DFT results

## tetragonal SrMnBi2 (I-4m2, tetragonal)
PW91 results
net magnetization: 0.0 μB/atom

## rhombohedral BiFe2AlO6 (R3, rhombohedral), -3% biaxial strain in the (0001) plane
PBE results
net magnetization: 0.0 μB/atom

## tetragonal MnFePtNi5 (P4/mmm, tetragonal)
PBE results
net magnetization: 1.2 μB/atom

## monoclinic NaCrO2 (C2/m, monoclinic)
mBJ results
net magnetization: 0.0 μB/atom

## trigonal CaMn2P2 (P-3m1, trigonal), spins alternating (11-20) planes
PBE results
net magnetization: 0.0 μB/atom

## cubic CoRu (Pm-3m, cubic)
PBE results
net magnetization: 0.8 μB/atom

## Cu3Au-type PtNi3
r2SCAN+rVV10 results
net magnetization: 0.7 μB/atom
measured: saturation moment per atom = 0.38 μB (Cu3Au type (L1_2), ordered, annealed, ordered; extrapolated to 0 K)

## trigonal Sr3HfMn2O9 (P-3m1, trigonal)
r²SCAN results
net magnetization: 0.0 μB/atom

## orthorhombic ZrNbTi2O8 (C222, orthorhombic), +0.8% biaxial strain in the (010) plane
PBE results
net magnetization: 0.0 μB/atom

## VTi3O8 (C222)
LDA results
net magnetization: 0.1 μB/atom

## tetragonal Mn3Ru3In2C2 (P-4m2, tetragonal)
r²SCAN results
net magnetization: 0.9 μB/atom

## NaCl-type ErS
WC results
remark: not the ground state
net magnetization: 1.1 μB/atom

## NbTi3O8 (C222), +1% biaxial strain in the (001) plane
PBE results
net magnetization: 0.0 μB/atom

## trigonal MnPtTe2 (P-3m1, trigonal)
LDA results
net magnetization: 0.0 μB/atom

## antiperovskite Mn3GaC (Pm-3m), spins alternating (111) planes
r²SCAN results
net magnetization: 0.0 μB/atom
measured: Mn3GaC (cubic perovskite, Pm-3m): saturation moment per atom = 0.852 μB (ferromagnetic cubic phase)

## InMnVO6 (P42nm)
PBE+U results
net magnetization: 0.3 μB/atom

## rutile NiF2 (P42/mnm, tetragonal)
revPBE results
net magnetization: 0.0 μB/atom

## orthorhombic ScNiBO4 (Pmc21, orthorhombic)
r²SCAN results
net magnetization: 0.0 μB/atom

## orthorhombic Fe4GaAlB4 (Cmmm, orthorhombic), spins ferromagnetic
SCAN results
net magnetization: 0.6 μB/atom